DFT results

| Compound | System | Functional | Remark | Result |
|---|---|---|---|---|
| clean (110) surface of molybdenum | reaction MoOCl4 → MoOCl3* + Cl* at a full inhibitor layer of butanal (bound by butanal → C4H7O* + ½ H2; 5.9 per nm²), A = 1.54 nm², P = 10 Pa | transition-state theory on r2SCAN+rVV10 | not checked against measurements; an unconfirmed saddle; each molecule is taken to wait as the bound ion; the adsorbed precursor is ionized, so this holds only at about one per cell; the inhibitors move aside, over an unknown barrier; the product can fall back, so it assumes a further step that takes 1 s; with estimated vibrations | log10 of the net rate per site in s⁻¹ at 250 °C, ignoring competing reactions -9.5; log10 of the net rate per site in s⁻¹ at 400 °C, ignoring competing reactions -7.6; log10 of the net rate per site in s⁻¹ at 550 °C, ignoring competing reactions -7.1 |
| bare W(110) | reaction Mo(CO)6 → Mo(CO)5* + CO* at a full inhibitor layer of trimethoxy(propyl)silane (bound by Si(nPr)(OMe)3 → SiC5H13O2* + CH2O* + ½ H2; 2.0 per nm²), 1.48 nm² cell, gas at 10 Pa | transition-state theory on rev-vdW-DF2//r2SCAN+rVV10 | not checked against measurements; a higher saddle may lie on the way; other bonds change too; the inhibitors move aside, over an unknown barrier; the product can fall back, so it assumes a further step that takes 1 s; with estimated vibrations | log10 of the net rate per site in s⁻¹ at 150 °C, ignoring competing reactions -0.5; log10 of the net rate per site in s⁻¹ at 250 °C, ignoring competing reactions -3.4; log10 of the net rate per site in s⁻¹ at 350 °C, ignoring competing reactions -5.3 |
| a-Si3N4 with 4.3 NH2/nm² and 4.3 NH/nm² | reaction [CH3O3S]* + Ru(EtCp)2 → EtCp* + [CH3O3S]Ru(EtCp) (Ru(EtCp)2 = bis(ethylcyclopentadienyl)ruthenium) at a full inhibitor layer of methanesulfonic acid (bound by MeSO3H + NH2* → CH3SO3* + NH3; 3.4 per nm²), less one molecule per cell,, A = 1.16 nm², P = 10 Pa | transition-state theory on rev-vdW-DF2//r2SCAN+rVV10 | not checked against measurements; from a constrained structure, not a true saddle; its edge-sharing tetrahedra may be unusually reactive; one patch of a glass that a learned potential made; the final products' energy is unknown; the slab has a lower form; with estimated vibrations | log10 of the net rate per site in s⁻¹ at 150 °C, ignoring competing reactions -54.5; log10 of the net rate per site in s⁻¹ at 250 °C, ignoring competing reactions -44.4; log10 of the net rate per site in s⁻¹ at 350 °C, ignoring competing reactions -37.5 |
| bare Cu(111) | reaction [C4H9S]* + Ta(NMe2)5 → NMe2* + [C4H9S]Ta(NMe2)4 (Ta(NMe2)5 = pentakis(dimethylamido)tantalum) at a full inhibitor layer of butanethiol (bound by BuSH → C4H9S* + ½ H2; 6.1 per nm²), 1.48 nm² cell, gas at 10 Pa | transition-state theory on optB88-vdW//r2SCAN+rVV10 | not checked against measurements; a surface atom is drawn up, over an unknown barrier; an inhibitor lifts off the surface, over an unknown barrier; from a constrained structure, not a true saddle; includes a rearrangement of the surface; the final products' energy is unknown; the top may be a constrained point on the way into the layer; with estimated vibrations | log10 of the net rate per site in s⁻¹ at 150 °C, ignoring competing reactions -25.0; log10 of the net rate per site in s⁻¹ at 250 °C, ignoring competing reactions -20.5; log10 of the net rate per site in s⁻¹ at 350 °C, ignoring competing reactions -17.5 |
| clean (0001) surface of ruthenium | reaction [C4H9S]* + Ru(cymene)(chd) → [C4H9S]Ru(cymene)* + chd (Ru(cymene)(chd) = (1,3-cyclohexadiene)(p-cymene)ruthenium) at a full inhibitor layer of butanethiol (bound by BuSH → C4H9S* + ½ H2; 5.7 per nm²), less one molecule per cell,, A = 1.57 nm², P = 10 Pa | transition-state theory on optB88-vdW//r2SCAN+rVV10 | not checked against measurements; from a constrained structure, not a true saddle; its electronic state is in doubt; the final products' energy is unknown; with estimated vibrations | log10 of the net rate per site in s⁻¹ at 150 °C, ignoring competing reactions -47.6; log10 of the net rate per site in s⁻¹ at 250 °C, ignoring competing reactions -39.1; log10 of the net rate per site in s⁻¹ at 350 °C, ignoring competing reactions -33.2 |
| amorphous SiO2 surface with an OH density of 4.1 nm⁻² | reaction O-H* + AlMe3 → O-AlMe2* + CH4 (AlMe3 = trimethylaluminium), A = 1.45 nm², P = 10 Pa | transition-state theory on r2SCAN+rVV10 | this method missed its lab check on sticking probabilities; one patch of a glass that a learned potential made; the slab has a lower form | log10 of the net rate per site in s⁻¹ at 150 °C, ignoring competing reactions 4.5; log10 of the net rate per site in s⁻¹ at 250 °C, ignoring competing reactions 4.4; log10 of the net rate per site in s⁻¹ at 350 °C, ignoring competing reactions 4.4; log10 of the net rate per site in s⁻¹ at 450 °C, ignoring competing reactions 4.3 |
| amorphous HfO2 with 6.7 OH per nm² | reaction [C2H3O2]* + Hf(MeCp)2Me(OMe) → Me* + [C2H3O2]Hf(MeCp)2(OMe)* (Hf(MeCp)2Me(OMe) = methoxo(methyl)bis(methylcyclopentadienyl)hafnium) at a full inhibitor layer of acetic acid (bound by AcOH + OH* → C2H3O2* + H2O; 6.7 per nm²), less one molecule per cell,, 1.19 nm² cell, gas at 10 Pa | transition-state theory on rev-vdW-DF2//r2SCAN+rVV10 | not checked against measurements; one patch of a glass that a learned potential made; the product can fall back, so it assumes a further step that takes 1 s; with estimated vibrations | log10 of the net rate per site in s⁻¹ at 150 °C, ignoring competing reactions -26.4; log10 of the net rate per site in s⁻¹ at 250 °C, ignoring competing reactions -24.6; log10 of the net rate per site in s⁻¹ at 350 °C, ignoring competing reactions -23.4 |
| bare TiN(100) surface | reaction Ru(EtCp)(dmpd) → Ru(EtCp)* + dmpd* (Ru(EtCp)(dmpd) = (2,4-dimethylpentadienyl)(ethylcyclopentadienyl)ruthenium) at a full inhibitor layer of butanal (bound by butanal → C4H7O* + ½ H2; 5.6 per nm²), less one molecule per cell,, A = 1.78 nm², P = 10 Pa | transition-state theory on optB88-vdW//r2SCAN+rVV10 | not checked against measurements; from a constrained structure, not a true saddle; the final products' energy is unknown; with estimated vibrations | log10 of the net rate per site in s⁻¹ at 150 °C, ignoring competing reactions -57.7; log10 of the net rate per site in s⁻¹ at 250 °C, ignoring competing reactions -47.0; log10 of the net rate per site in s⁻¹ at 350 °C, ignoring competing reactions -39.6 |
| amorphous WO3 with 4.1 OH per nm² (a model of tungsten's native oxide) | reaction O-H* + Ru(EtCp)(NC4H4) → O-Ru(NC4H4)* + EtCpH (Ru(EtCp)(NC4H4) = (ethylcyclopentadienyl)(pyrrolyl)ruthenium), 1.46 nm² cell, gas at 10 Pa | transition-state theory on optB88-vdW//r2SCAN+rVV10 | r2SCAN+rVV10 missed its lab check on sticking probabilities; a lower path may exist; one patch of a glass that a learned potential made; with estimated vibrations | log10 of the net rate per site in s⁻¹ at 150 °C, ignoring competing reactions -11.4; log10 of the net rate per site in s⁻¹ at 250 °C, ignoring competing reactions -6.4; log10 of the net rate per site in s⁻¹ at 350 °C, ignoring competing reactions -4.9; log10 of the net rate per site in s⁻¹ at 450 °C, ignoring competing reactions -3.9 |
| amorphous Al2O3 surface with an OH density of 7.2 nm⁻² | reaction O-[C3H9Si]* + WCl5 → O-WCl4* + [C3H9Si]Cl at a full inhibitor layer of (dimethylamino)trimethylsilane (bound by SiMe3(NMe2) + H* → SiC3H9* + C2H7N; 2.7 per nm²), less one molecule per cell,, A = 1.11 nm², P = 10 Pa | transition-state theory on r2SCAN+rVV10 | not checked against measurements; one patch of a glass that a learned potential made; the slab has a lower form; with estimated vibrations | log10 of the net rate per site in s⁻¹ at 250 °C, ignoring competing reactions -3.3; log10 of the net rate per site in s⁻¹ at 400 °C, ignoring competing reactions -2.7; log10 of the net rate per site in s⁻¹ at 550 °C, ignoring competing reactions -2.4 |